## monoclinic ZrO$_{2}$, lanthanum incorporated on the zirconium sublattice neighboring tantalum incorporated on the zirconium sublattice, charge -1, spin 1/2, about C1 symmetry, nucleus: Zr with 7 O at 2.05 to 2.27 Å, 3.41 Å from the atom with the most spin
DD-PBE0 on HSE06 geometries results
remark: not checked against measurements
quadrupole coupling eQVzz/h of ⁹¹Zr: -23.5 MHz

## clean Ag(111), surface Ag atom (bonded to H and 9 Ag; 0.1 Å above the adsorbate-free surface's top heavy atom; one of 2 alike) beside the adsorbed product of the step N2H4 → NHNH2* + H* (N2H4 dissociates at a bond to H), adsorption density 0.87 nm⁻²
r2SCAN on r2SCAN+rVV10 geometries results
remark: the product may have lower forms
Bader charge of Ag (ground state): 0.06 e
Bader charge of Ag (with the core hole, counting its charge): 0.47 e

## a Si vacancy with added 4 H near the interface of SiO2 on Si0.75Ge0.25(110) strained to Si, 2.9 Å into the Si0.75Ge0.25 from interface 1
HISS results
remark: one site in one model; shallow levels aren't counted
stable charge across the gap of Si0.75Ge0.25: 0.00 e

## a 4-atom Pd cluster on a free monolayer of MoS2, with one top S in 16 missing, lowest form found, unreacted with the surface
HSE06+D3(BJ)//r2SCAN+rVV10 results
remark: the same calculation in r2SCAN+rVV10 missed its lab check; each separated part has a vacancy of its own; the flat form isn't level
binding energy per atom against isolated adatoms (positive if bound): -1.34 eV
energy to split into adsorbed clusters of 2 and 2 atoms: -1.43 eV

## H-terminated Si(111) with 7.8 H per nm² replaced by Cl, one impact of a neutral 25 eV Ar atom, normal incidence aimed 1.72 Å from Cl and 1.72 Å from Si, the first 2.1 Å above the top and the second at the top, slab at 0 K, host's highest atom as depth zero with negative values above it
r2SCAN molecular dynamics results
remark: one trajectory, not a mean
distance from the projectile to its nearest atom (at 1.2 fs): 3.70 Å
distance from the projectile to its nearest atom (at 7.1 fs): 3.14 Å
distance from the projectile to its nearest atom (at 13 fs): 2.62 Å
distance from the projectile to its nearest atom (at 19.1 fs): 2.21 Å
distance from the projectile to its nearest atom (at 24.3 fs): 2.04 Å
distance from the projectile to its nearest atom (at 25.7 fs): 2.03 Å

## one NH$_{3}$ molecule on free-standing monolayer hexagonal BN with a 13-atom nanopore (the three rings meeting at one B) whose 9 rim atoms each bear a single H, activated complex for permeation
HSE06-D3(BJ) on r2SCAN+rVV10 geometries results
computed gap between the filled and empty levels at Γ (in a periodic sheet of 92 atoms): 5.38 eV

## quartz (SiO$_{2}$) (#154), phosphorus incorporated on the silicon sublattice neighboring phosphorus incorporated on the silicon sublattice, spin-polarized, total moment 0 μB at charge state +2 and 1 μB at charge state +1
HISS results
remark: one charge is never the lowest (negative U); the pair isn't bound at some charges; one vibration describes it poorly; from an extrapolated curve; such values missed their lab check
Huang Rhys factor (charge +1, from the geometry of charge +2): 110

## interstitial H near the interface of SiO2 on the polar faces of GaN, 1.5 Å into the amorphous SiO2 from interface 1, the Ga face, (0001), of GaN against SiO2, bonded to 1 O at charge +1, bonded to 1 Ga at charge -1
TASK results
remark: one site in one model; the H stays a proton, with its electrons on the stack's own atoms; the same calculation in HSE06 missed its lab check
effective correlation energy U (charge 0): -1.01 eV

## clean GaAs(110), intact adsorbed H2S, adsorption density 0.74 nm⁻²
r2SCAN on r2SCAN+rVV10 geometries results
shift of the vacuum level by the adsorbate (relative to the adsorbate-free surface): -0.18 eV

## polar Pca2₁ phase of ZrO$_{2}$ with 6.25 cat.% Sc and 3.12 cat.% Mo, stress-free, one Zr$_{29}$Sc$_{2}$MoO$_{64}$ SQS, homogeneous ferroelectric reversal along the tetragonal-mediated path
r2SCAN+rVV10 results
remark: this method missed its lab check; real films switch at far lower fields
intrinsic coercive field from the path's steepest slope (forward): 8.7 MV/cm
intrinsic coercive field from the path's steepest slope (backward): 9.0 MV/cm

## clean AlN(10-10), C atom (bonded to O and W; C-O 1.14 Å, C-W 2.05 Å; one of 2 alike) of intact adsorbed W(CO)6, adsorption density 1.08 nm⁻²
PBEsol ΔSCF on r2SCAN+rVV10 geometries results
remark: its lab check passed, but had no case like this; at best metastable, as a reacted form is lower; a bond of the surface opens
core-level C 1s binding energy (from the vacuum level of the adsorbate-free surface, calibrated to one measured line): 290.66 eV

## planar-constrained hexagonal h-AlN with 8.33% of the cations replaced by Li and 8.33% by V, fully relaxed, single Al$_{40}$Li$_{4}$V$_{4}$N$_{48}$ SQS
r²SCAN results
remark: not checked against measurements; a structure has almost no gap, so the k-mesh may be too coarse
energy relative to the wurtzite phase: 81.6 meV per formula unit

## m-HfO$_{2}$, silicon incorporated on the hafnium sublattice neighboring tungsten incorporated on the hafnium sublattice, charge 0, spin 1, about C1 symmetry, nucleus: Si with 4 O at 1.65 to 1.72 Å, part of the defect, 3.65 Å from the atom with the most spin
HSE results
net spin on the atom (in its Voronoi cell): 0.006 electrons
net s spin on the atom (in its PAW sphere): 0.002 electrons
net p spin on the atom (in its PAW sphere): 0.002 electrons

## Ga-Zn-O in the amorphous phase (Ga:Zn at. ratio 5:1), O atom (bonded to 3 Ga; 2.62 Å from the defect) at interstitial H (charge -1; as a hydroxyl; nearest metals Zn at 2.5 Å, Ga at 2.5 Å, Zn at 2.6 Å, Ga at 2.8 Å and Ga at 3.0 Å)
r²SCAN results
remark: such values missed their lab check; a learned potential made the glass; metals trap two of the electrons
quadrupole coupling C_Q of ¹⁷O: 5.15 MHz
field-gradient asymmetry η: 0.66

## La_i in amorphous TiSi, largest interstitial voids as initial sites, relaxed, arithmetic mean over sites
r²SCAN results
remark: a learned potential made the glass
Bader charge of La (at the easiest hop's saddle): 1.02 e
Bader volume of La (at the easiest hop's saddle): 21.5 Å³
magnetic moment of La (at the easiest hop's saddle): 0 μB
distance from La to its nearest atom (at the easiest hop's saddle): 2.75 Å

## the reaction W((CH3)3CN)2(N(CH3)2)2* → W(CH3C(CH2)(CH3)N)((CH3)3CN)(N(CH3)2)2* + H* on Si-terminated tetragonal WSi2(112)
optB88-vdW//rev-vdW-DF2 results
remark: this method puts whole depositions too far uphill
reaction energy (each species adsorbed separately): -0.57 eV